DFT results

| Formula | System | Method | Remark | Result |
|---|---|---|---|---|
| amorphous In-Ga oxide (In:Ga = 1:2) | In atom (with a share of the trapped electrons; neighbours O at 2.16, 2.20, 2.22 and 2.22 Å; nearest metal In at 2.87 Å; 2.96 Å from the defect) at an O vacancy holding one H (charge -1; as H on metal; the missing O was bonded to 1 In and 2 Ga; nearest metals Ga at 1.8 Å, In at 2.1 Å, Ga at 2.4 Å, In at 3.0 Å and Ga at 3.6 Å) | HSE06 ΔSCF on r²SCAN geometries | not checked against measurements; a learned potential made the glass; it may ionize in a larger cell; metals trap two of the electrons, and in HSE06 such forms are almost never as stable as charge +1; without the cell's charged background, about 0.2 eV higher per unit of positive charge | core-level In 3d binding-energy shift (relative to its element's mean in the defect-free film) -0.55 eV |
| a-InGaZnO (In:Ga:Zn = 2:1:1) | metal with a share of the trapped electrons at an O vacancy (charge 0) | HSE06 ΔSCF on r²SCAN geometries | not checked against measurements; a learned potential made the glass; some sites may ionize in a larger cell; some sites include a lasting rearrangement of the glass | core-level In 3d binding-energy shift (relative to its element's mean in the defect-free film, mean over 35 sites where that is In) -0.33 eV; core-level In 3d binding-energy shift (relative to its element's mean in the defect-free film, lowest of 35 sites where that is In) -1.03 eV; core-level In 3d binding-energy shift (relative to its element's mean in the defect-free film, highest of 35 sites where that is In) 0.13 eV; scatter (1σ) of the core-level In 3d binding-energy shift (over 35 sites where that is In) 0.27 eV; core-level In 3d binding-energy shift (relative to its element's mean in the defect-free film, mean over the 20 sites where it's bonded to 4 O) -0.28 eV |
| amorphous In-Zn-O with In:Zn = 5:1 | In atom (neighbours O at 2.05, 2.08, 2.10, 2.12 and 2.17 Å; nearest metal Zn at 3.13 Å; 2.7 Å from the defect) at an O vacancy (charge +2; the missing O was bonded to 4 In; nearest metals In at 2.3 Å, In at 2.7 Å, In at 2.7 Å, In at 2.8 Å and In at 3.4 Å) | HSE06 ΔSCF on r²SCAN geometries | not checked against measurements; a learned potential made the glass; without the cell's charged background, about 0.2 eV higher per unit of positive charge | core-level In 3d binding-energy shift (relative to its element's mean in the defect-free film) -0.03 eV |
| amorphous In-Zn-O with In:Zn = 2:1 | In atom (neighbours O at 2.07, 2.13, 2.17, 2.29 and 2.31 Å; H at 1.87 Å; nearest metal Zn at 3.22 Å; 1.87 Å from the defect) at an O vacancy holding two H (charge 0; as two H on metals; the missing O was bonded to 4 In; nearest metals In at 1.9 Å, In at 2.1 Å, In at 2.4 Å, In at 2.6 Å and In at 3.4 Å) | LAK ΔSCF on r²SCAN geometries | not checked against measurements; a learned potential made the glass | core-level In 3d binding-energy shift (relative to its element's mean in the defect-free film) -0.46 eV |